Crystal & Case & Theory & Remark & Result \\
\hline
Ta(CH3)3Cl2 + HI → Ta(CH3)2Cl2I + CH4 (gas-phase protonolysis) & - & transition-state theory with Eckart tunneling on PBE0-D3(BJ)//ωB97X-D3(BJ) & the same calculation in ωB97M-V missed its lab check on rates & log10 of the rate constant in cm³ molecule⁻¹ s⁻¹ (100 °C, high-pressure limit) -17.3; log10 of the rate constant in cm³ molecule⁻¹ s⁻¹ (200 °C, high-pressure limit) -16.5; log10 of the rate constant in cm³ molecule⁻¹ s⁻¹ (300 °C, high-pressure limit) -16.0; log10 of the rate constant in cm³ molecule⁻¹ s⁻¹ (400 °C, high-pressure limit) -15.6 \\
the gas-phase protolysis WO2Cl2 + (CH3)2NNH2 → WO2(CH3N(CH3)NH)Cl + HCl & - & transition-state theory with Eckart tunneling on PBE0-D3(BJ)//ωB97X-D3(BJ) & the same calculation in ωB97M-V missed its lab check on rates & log10 of the rate constant in cm³ molecule⁻¹ s⁻¹ (100 °C, high-pressure limit) -16.3; log10 of the rate constant in cm³ molecule⁻¹ s⁻¹ (200 °C, high-pressure limit) -16.1; log10 of the rate constant in cm³ molecule⁻¹ s⁻¹ (300 °C, high-pressure limit) -16.0; log10 of the rate constant in cm³ molecule⁻¹ s⁻¹ (400 °C, high-pressure limit) -15.9 \\
the gas-phase ligand exchange WH2Cp2 + SiH2I2 → WHCp2I + SiH3I & - & transition-state theory with Eckart tunneling on PBE0-D3(BJ)//ωB97X-D3(BJ) & not checked against measurements; part of the path wasn't followed, so the barrier may be higher & log10 of the rate constant in cm³ molecule⁻¹ s⁻¹ (100 °C, high-pressure limit) -28.6; log10 of the rate constant in cm³ molecule⁻¹ s⁻¹ (200 °C, high-pressure limit) -25.7; log10 of the rate constant in cm³ molecule⁻¹ s⁻¹ (300 °C, high-pressure limit) -23.9; log10 of the rate constant in cm³ molecule⁻¹ s⁻¹ (400 °C, high-pressure limit) -22.5 \\
formation of HfF3 and GeH3F from HfF4 and GeH3 via gas-phase abstraction & - & transition-state theory with Eckart tunneling on r²SCAN-D4//ωB97X-D3(BJ) & not checked against measurements; strong spin-orbit coupling is left out & log10 of the rate constant in cm³ molecule⁻¹ s⁻¹ (100 °C, high-pressure limit) -27.8; log10 of the rate constant in cm³ molecule⁻¹ s⁻¹ (200 °C, high-pressure limit) -23.8; log10 of the rate constant in cm³ molecule⁻¹ s⁻¹ (300 °C, high-pressure limit) -21.4; log10 of the rate constant in cm³ molecule⁻¹ s⁻¹ (400 °C, high-pressure limit) -19.9 \\
the gas-phase ligand exchange Rh(MeCp)(chd) + AlCl3 → Rh(chd)Cl + Al(MeCp)Cl2 & chd: 1,3-cyclohexadiene & transition-state theory with Eckart tunneling on ωB97M-V//ωB97X-D3(BJ) & not checked against measurements; in ωB97M-V at 300 °C it's limited by the products' separation, so only an upper bound; one step's saddle wasn't found in DFT; overstated, as the saddle lies below the reactants & log10 of the rate constant in cm³ molecule⁻¹ s⁻¹ (100 °C, high-pressure limit) -27.8; log10 of the rate constant in cm³ molecule⁻¹ s⁻¹ (200 °C, high-pressure limit) -23.7; log10 of the rate constant in cm³ molecule⁻¹ s⁻¹ (300 °C, high-pressure limit) -21.1; log10 of the rate constant in cm³ molecule⁻¹ s⁻¹ (400 °C, high-pressure limit) -19.2 \\
gas-phase abstraction Cu(P(CH3)3)Cp + Cl → Cu(P(CH2)(CH3)2)Cp + HCl & - & transition-state theory with Eckart tunneling on r²SCAN-D4//ωB97X-D3(BJ) & not checked against measurements; overstated, as the saddle lies below the reactants; the pair may be trapped as a complex & log10 of the rate constant in cm³ molecule⁻¹ s⁻¹ (100 °C, high-pressure limit) -9.4; log10 of the rate constant in cm³ molecule⁻¹ s⁻¹ (200 °C, high-pressure limit) -9.3; log10 of the rate constant in cm³ molecule⁻¹ s⁻¹ (300 °C, high-pressure limit) -9.3; log10 of the rate constant in cm³ molecule⁻¹ s⁻¹ (400 °C, high-pressure limit) -9.3 \\
vapor-phase conversion of SnCl4 to Sn((CH3)3CNH)Cl3 by protonolysis with (CH3)3CNH2 (byproduct HCl) & - & transition-state theory with Eckart tunneling on PW6B95-D3(BJ)//ωB97X-D3(BJ) & the same calculation in ωB97M-V missed its lab check on rates & log10 of the rate constant in cm³ molecule⁻¹ s⁻¹ (100 °C, high-pressure limit) -20.6; log10 of the rate constant in cm³ molecule⁻¹ s⁻¹ (200 °C, high-pressure limit) -19.4; log10 of the rate constant in cm³ molecule⁻¹ s⁻¹ (300 °C, high-pressure limit) -18.7; log10 of the rate constant in cm³ molecule⁻¹ s⁻¹ (400 °C, high-pressure limit) -18.1 \\
gas-phase oxidative addition NbCp(CO)3 + SiH2Cl2 → Nb(SiH2Cl)CpCl(CO)3 & - & transition-state theory with Eckart tunneling on ωB97M-V//ωB97X-D3(BJ) & this method missed its lab check on rates; part of the path wasn't followed, so the barrier may be higher; overstated, as the saddle lies below the reactants; may be far slower at low pressure & log10 of the rate constant in cm³ molecule⁻¹ s⁻¹ (100 °C, high-pressure limit) -14.0; log10 of the rate constant in cm³ molecule⁻¹ s⁻¹ (200 °C, high-pressure limit) -14.4; log10 of the rate constant in cm³ molecule⁻¹ s⁻¹ (300 °C, high-pressure limit) -14.6; log10 of the rate constant in cm³ molecule⁻¹ s⁻¹ (400 °C, high-pressure limit) -14.8 \\
GeClI3 + HI → GeI4 + HCl (gas-phase protonolysis) & - & transition-state theory with Eckart tunneling on ωB97M-V//ωB97X-D3(BJ) & this method missed its lab check on rates & log10 of the rate constant in cm³ molecule⁻¹ s⁻¹ (100 °C, high-pressure limit) -34.5; log10 of the rate constant in cm³ molecule⁻¹ s⁻¹ (200 °C, high-pressure limit) -30.0; log10 of the rate constant in cm³ molecule⁻¹ s⁻¹ (300 °C, high-pressure limit) -27.1; log10 of the rate constant in cm³ molecule⁻¹ s⁻¹ (400 °C, high-pressure limit) -25.1 \\
TiBr3F + HF → TiBr2F2 + HBr (gas-phase protonolysis) & - & transition-state theory with Eckart tunneling on r²SCAN-D4//ωB97X-D3(BJ) & the same calculation in ωB97M-V missed its lab check on rates & log10 of the rate constant in cm³ molecule⁻¹ s⁻¹ (100 °C, high-pressure limit) -15.5; log10 of the rate constant in cm³ molecule⁻¹ s⁻¹ (200 °C, high-pressure limit) -15.0; log10 of the rate constant in cm³ molecule⁻¹ s⁻¹ (300 °C, high-pressure limit) -14.6; log10 of the rate constant in cm³ molecule⁻¹ s⁻¹ (400 °C, high-pressure limit) -14.3 \\
the gas-phase silylation CoCl2 + SiHCl3 → Co(SiCl3)Cl + HCl & - & transition-state theory with Eckart tunneling on ωB97M-V//ωB97X-D3(BJ) & not checked against measurements & log10 of the rate constant in cm³ molecule⁻¹ s⁻¹ (100 °C, high-pressure limit) -31.9; log10 of the rate constant in cm³ molecule⁻¹ s⁻¹ (200 °C, high-pressure limit) -27.9; log10 of the rate constant in cm³ molecule⁻¹ s⁻¹ (300 °C, high-pressure limit) -25.3; log10 of the rate constant in cm³ molecule⁻¹ s⁻¹ (400 °C, high-pressure limit) -23.4 \\
gas-phase abstraction Co(EtCp)2 + OH → Co(cyclo[C(CH2CH2)CHCHCHCH])(EtCp) + H2O & - & transition-state theory with Eckart tunneling on r²SCAN-D4//ωB97X-D3(BJ) & not checked against measurements & log10 of the rate constant in cm³ molecule⁻¹ s⁻¹ (100 °C, high-pressure limit) -9.4; log10 of the rate constant in cm³ molecule⁻¹ s⁻¹ (200 °C, high-pressure limit) -9.9; log10 of the rate constant in cm³ molecule⁻¹ s⁻¹ (300 °C, high-pressure limit) -10.3; log10 of the rate constant in cm³ molecule⁻¹ s⁻¹ (400 °C, high-pressure limit) -10.7 \\
formation of HfCl3 and GeH3Cl from HfCl4 and GeH3 via gas-phase abstraction & - & transition-state theory with Eckart tunneling on PBE0-D3(BJ)//ωB97X-D3(BJ) & not checked against measurements; a lower saddle may exist; strong spin-orbit coupling is left out & log10 of the rate constant in cm³ molecule⁻¹ s⁻¹ (100 °C, high-pressure limit) -22.5; log10 of the rate constant in cm³ molecule⁻¹ s⁻¹ (200 °C, high-pressure limit) -20.5; log10 of the rate constant in cm³ molecule⁻¹ s⁻¹ (300 °C, high-pressure limit) -19.2; log10 of the rate constant in cm³ molecule⁻¹ s⁻¹ (400 °C, high-pressure limit) -18.3 \\
vapor-phase abstraction reaction of Ta(CH3)3Cl2 with chlorine atoms producing Ta(CH2)(CH3)2Cl2 and HCl & - & transition-state theory with Eckart tunneling on PBE0-D3(BJ)//ωB97X-D3(BJ) & not checked against measurements; overstated, as the saddle lies below the reactants & log10 of the rate constant in cm³ molecule⁻¹ s⁻¹ (100 °C, high-pressure limit) -9.4; log10 of the rate constant in cm³ molecule⁻¹ s⁻¹ (200 °C, high-pressure limit) -9.4; log10 of the rate constant in cm³ molecule⁻¹ s⁻¹ (300 °C, high-pressure limit) -9.4; log10 of the rate constant in cm³ molecule⁻¹ s⁻¹ (400 °C, high-pressure limit) -9.5 \\
WO(OH)2F2 + H2O → WO(OH)3F + HF (gas-phase protonolysis) & - & transition-state theory with Eckart tunneling on PBE0-D3(BJ)//ωB97X-D3(BJ) & the same calculation in ωB97M-V missed its lab check on rates & log10 of the rate constant in cm³ molecule⁻¹ s⁻¹ (100 °C, high-pressure limit) -14.8; log10 of the rate constant in cm³ molecule⁻¹ s⁻¹ (200 °C, high-pressure limit) -14.7; log10 of the rate constant in cm³ molecule⁻¹ s⁻¹ (300 °C, high-pressure limit) -14.6; log10 of the rate constant in cm³ molecule⁻¹ s⁻¹ (400 °C, high-pressure limit) -14.5 \\
gas-phase silylation Hf(N(CH3)2)3Cp + SiH4 → Hf(N(CH3)2)2(SiH3)Cp + HN(CH3)2 & - & transition-state theory with Eckart tunneling on ωB97M-V//ωB97X-D3(BJ) & not checked against measurements & log10 of the rate constant in cm³ molecule⁻¹ s⁻¹ (100 °C, high-pressure limit) -30.9; log10 of the rate constant in cm³ molecule⁻¹ s⁻¹ (200 °C, high-pressure limit) -27.3; log10 of the rate constant in cm³ molecule⁻¹ s⁻¹ (300 °C, high-pressure limit) -24.9; log10 of the rate constant in cm³ molecule⁻¹ s⁻¹ (400 °C, high-pressure limit) -23.2 \\
gas-phase Zr(N(CH3)2)4 + N2H4 → Zr(N(CH3)2)3(NH2NH) + HN(CH3)2 & - & transition-state theory with Eckart tunneling on ωB97M-V//ωB97X-D3(BJ) & this method missed its lab check on rates; overstated, as the saddle lies below the reactants & log10 of the rate constant in cm³ molecule⁻¹ s⁻¹ (100 °C, high-pressure limit) -13.7; log10 of the rate constant in cm³ molecule⁻¹ s⁻¹ (200 °C, high-pressure limit) -14.0; log10 of the rate constant in cm³ molecule⁻¹ s⁻¹ (300 °C, high-pressure limit) -14.2; log10 of the rate constant in cm³ molecule⁻¹ s⁻¹ (400 °C, high-pressure limit) -14.2 \\
ligand-exchange pathway from NbI5 + Al(C2H5)3 to Nb(C2H5)I4 + Al(C2H5)2I in the gas phase & - & transition-state theory with Eckart tunneling on r²SCAN-D4//ωB97X-D3(BJ) & not checked against measurements; one step's saddle wasn't found in DFT; overstated, as the saddle lies below the reactants & log10 of the rate constant in cm³ molecule⁻¹ s⁻¹ (100 °C, high-pressure limit) -14.9; log10 of the rate constant in cm³ molecule⁻¹ s⁻¹ (200 °C, high-pressure limit) -15.2; log10 of the rate constant in cm³ molecule⁻¹ s⁻¹ (300 °C, high-pressure limit) -15.4; log10 of the rate constant in cm³ molecule⁻¹ s⁻¹ (400 °C, high-pressure limit) -15.5 \\
gas-phase protolysis SiH(N(CH3)2)3 + HI → SiI(N(CH3)2)3 + H2 & - & transition-state theory with Eckart tunneling on r²SCAN-D4//ωB97X-D3(BJ) & the same calculation in ωB97M-V missed its lab check on rates; a far lower saddle may exist & log10 of the rate constant in cm³ molecule⁻¹ s⁻¹ (100 °C, high-pressure limit) -26.8; log10 of the rate constant in cm³ molecule⁻¹ s⁻¹ (200 °C, high-pressure limit) -24.1; log10 of the rate constant in cm³ molecule⁻¹ s⁻¹ (300 °C, high-pressure limit) -22.3; log10 of the rate constant in cm³ molecule⁻¹ s⁻¹ (400 °C, high-pressure limit) -21.0 \\
ligand-exchange pathway from Co(CH2CHCH2)(CO)3 + SiCl4 to CoCl(CO)3 + SiCl3CH2CHCH2 in the gas phase & - & transition-state theory with Eckart tunneling on ωB97M-V//ωB97X-D3(BJ) & not checked against measurements; needs a change of spin, so may be far slower; another path, which needs no crossing of spins, may set the rate & log10 of the rate constant in cm³ molecule⁻¹ s⁻¹ (100 °C, triplet path, high-pressure limit) -31.7; log10 of the rate constant in cm³ molecule⁻¹ s⁻¹ (200 °C, triplet path, high-pressure limit) -27.8; log10 of the rate constant in cm³ molecule⁻¹ s⁻¹ (300 °C, triplet path, high-pressure limit) -25.3; log10 of the rate constant in cm³ molecule⁻¹ s⁻¹ (400 °C, triplet path, high-pressure limit) -23.5 \\
ligand-exchange pathway from SiHCl(CH3)2 + SiH4 to SiH2ClCH3 + SiH3CH3 in the gas phase & - & transition-state theory with Eckart tunneling on r²SCAN-D4//ωB97X-D3(BJ) & not checked against measurements & log10 of the rate constant in cm³ molecule⁻¹ s⁻¹ (100 °C, high-pressure limit) -51.2; log10 of the rate constant in cm³ molecule⁻¹ s⁻¹ (200 °C, high-pressure limit) -43.4; log10 of the rate constant in cm³ molecule⁻¹ s⁻¹ (300 °C, high-pressure limit) -38.2; log10 of the rate constant in cm³ molecule⁻¹ s⁻¹ (400 °C, high-pressure limit) -34.6 \\
ligand-exchange channel of the gas-phase Ti(CH3)Cl3 + SiH3N(CH3)2 reaction leading to Ti(N(CH3)2)Cl3 + SiH3CH3 & - & transition-state theory with Eckart tunneling on ωB97M-V//ωB97X-D3(BJ) & not checked against measurements & log10 of the rate constant in cm³ molecule⁻¹ s⁻¹ (100 °C, high-pressure limit) -27.3; log10 of the rate constant in cm³ molecule⁻¹ s⁻¹ (200 °C, high-pressure limit) -25.2; log10 of the rate constant in cm³ molecule⁻¹ s⁻¹ (300 °C, high-pressure limit) -23.8; log10 of the rate constant in cm³ molecule⁻¹ s⁻¹ (400 °C, high-pressure limit) -22.8 \\
vapor-phase oxidative addition (OA) step Ru(CH2CHCH2)2 + CH4 → RuH(CH2CHCH2)2(CH3) & - & transition-state theory with Eckart tunneling on r²SCAN-D4//ωB97X-D3(BJ) & the same calculation in ωB97M-V missed its lab check on rates; may be far slower at low pressure & log10 of the rate constant in cm³ molecule⁻¹ s⁻¹ (100 °C, high-pressure limit) -15.3; log10 of the rate constant in cm³ molecule⁻¹ s⁻¹ (200 °C, high-pressure limit) -14.9; log10 of the rate constant in cm³ molecule⁻¹ s⁻¹ (300 °C, high-pressure limit) -14.5; log10 of the rate constant in cm³ molecule⁻¹ s⁻¹ (400 °C, high-pressure limit) -14.3 \\
ligand-exchange pathway from Ti(CH3)Cl3 + AlCl3 to TiCl4 + Al(CH3)Cl2 in the gas phase & - & transition-state theory with Eckart tunneling on PBE0-D3(BJ)//ωB97X-D3(BJ) & not checked against measurements; overstated, as the saddle lies below the reactants & log10 of the rate constant in cm³ molecule⁻¹ s⁻¹ (100 °C, high-pressure limit) -14.4; log10 of the rate constant in cm³ molecule⁻¹ s⁻¹ (200 °C, high-pressure limit) -14.5; log10 of the rate constant in cm³ molecule⁻¹ s⁻¹ (300 °C, high-pressure limit) -14.6; log10 of the rate constant in cm³ molecule⁻¹ s⁻¹ (400 °C, high-pressure limit) -14.6 \\